{"compound": "amorphous In-Zn oxide (In:Zn = 1:2)", "system": "H atom (of a hydroxyl; nearest O at 0.971 and 2.17 Å; its O has Zn at 2.05 Å (which has 4 O), Zn at 2.12 Å (4 O), In at 2.25 Å (6 O)) at interstitial H (charge +1; as a hydroxyl; nearest metals Zn at 2.4 Å, Zn at 2.5 Å, In at 2.7 Å, In at 2.7 Å and Zn at 3.0 Å)", "method": "HSE06 on r2SCAN geometries", "remark": "such values missed their lab check, which had only other elements; a learned potential made the glass", "quadrupole coupling C_Q of ²H [MHz]": 0.288, "field-gradient asymmetry η": 0.04}
{"compound": "the reaction HCOOH* → COOH* + H* on Mo(321) precovered with 9.0 CO per nm²", "system": "1.11 nm² cell", "method": "r2SCAN+rVV10//rev-vdW-DF2", "remark": "not checked against measurements; the surface itself rearranges; the layer rearranges into a higher form than its reference, and a lower one may exist; the layer has a lower arrangement that the search missed; the search may have missed a lower arrangement of the layer", "reaction energy (each species adsorbed separately) [eV]": -0.33}